DFT results

According to r2SCAN+SOC, Bi1 La1 Pb2 (P4/mmm) (remark: doubtful: it includes the strain energy of another functional's geometry) has an energy of mixing from LaPb3 and LaBi3 in the Pm-3m structure of -13.51 meV/atom.